First-principles data

| Compound | System | Method | Remark | Cl 2p3/2 core ionization energy (relative to the vacuum level of the surface with no adsorbate, calibrated using one experimental peak) [eV] |
|---|---|---|---|---|
| hydroxylated wurtzite ZnO(0001) (5.6 bridging OH/nm²) | Cl atom (bonded to Al) of intact adsorbed AlCl3, surface concentration Γ = 0.92 nm⁻² | HSE06 ΔSCF on r2SCAN+rVV10 geometries | its lab check passed, but had no case like this; the slab has an unscreened polarization field; partly dissociated, with a bond stretched by over 18%; the slab's own field lowers the top's lines by roughly 0.2 eV against the substrate's; at best metastable, as a reacted form is lower; a bond of the surface opens | 201.75 |
| HfO$_{2}$($\bar{1}$11) (monoclinic, hydroxylated, 2.3 terminal OH nm⁻² + 2.3 bridging OH nm⁻²) | Cl atom (bonded to Ga) of intact adsorbed GaCl3, surface concentration Γ = 0.76 nm⁻² | HSE06 ΔSCF on r2SCAN+rVV10 geometries | its lab check passed, but had no case like this | 204.02 |
| clean Si$_{0.5}$Ge$_{0.5}$(100)-p(2×2) with buckled dimers | Cl atom (bonded to Si of the surface; one of 2 alike) of reacted Cl2 (split into 2 × Cl (on Si)), surface concentration Γ = 0.82 nm⁻² | r2SCAN ΔSCF on r2SCAN+rVV10 geometries | one random arrangement of the alloy; other products may be lower | 203.62 |
| F–Si(100)(2×1) with one Si–F bond per dimer atom | Cl atom (bonded to Al; Cl-Al 2.12 Å; one of 2 alike) of intact adsorbed AlCl3, surface concentration Γ = 0.85 nm⁻² | HSE06 ΔSCF on r2SCAN+rVV10 geometries | its lab check passed, but had no case like this; at best metastable, as a reacted form is lower | 204.96 |